- gas-phase reaction ZrMe(NMe2)3 → Zr(NMe2)3 + Me: r²SCAN-D4//PBE0-D3(BJ) (remark: not checked against measurements) bond dissociation enthalpy at 298 K 284.3 kJ/mol
- InGaZnO4 (P2/m), P on O's site, with its cations ordered, in its lowest form at each charge: DD-r²SCAN (remark: not checked against measurements) relaxation volume (charge +1, Fermi level at the valence band top) 17.6 Å³, relaxation volume (charge +1, Fermi level at the conduction band bottom) 21.3 Å³, slope of the formation energy with tensile biaxial strain in the (001) plane (charge +1, Fermi level at the valence band top) 1 meV/%, slope of the formation energy with tensile strain under uniaxial stress along [100] (charge +1, Fermi level at the valence band top) -6 meV/%